DFT results

r2SCAN run on Si-doped Σ5 (310)[001] symmetric tilt grain boundary of bcc Ta, Ta substitutional site, 0.8 Å off the boundary plane, 1 solute/1.04 nm² (remark: this method missed its lab check) finished: segregation energy ΔE_seg from a bulk Ta substitutional site (negative if bound) = -1.18 eV
HSE06 run on interstitial O near the a-SiO₂/a-InGaZnO₄ interface (model 2), 4.0 Å into the amorphous InGaZnO4 from interface 2, bonded to 2 In + 1 Zn at charge +1, bonded to 2 In + 1 Zn at charge -2, Fermi level at the VBM of amorphous InGaZnO4, against O2 molecules (remark: one site in one model; the defect moves or rebonds away from this site; not converged with the cell's size; not checked against measurements) finished: E^f (q = -2) = 4.24 eV